Calculated properties

compound; symmetry; theory; number of electrons in occupied 4d states per Ag atom; mean energy of the filled silver 4d states measured from the Fermi level [eV]
La₄Ni₂Ag₃; P2/m; r2SCAN; 9.7; -5.00